Zr₂N₂Te (space group P-3m1) / PBE / theoretical Eg: 0.0 eV
Eu2IrCu3 (space group R-3m) / r2SCAN / mass per unit volume: 10.88 g/cm^3 / E_compound − E_competing phases: -15 meV atom⁻¹ / atomization energy per atom: 4.13 eV atom⁻¹ / D(EF): 0.44 per eV per atom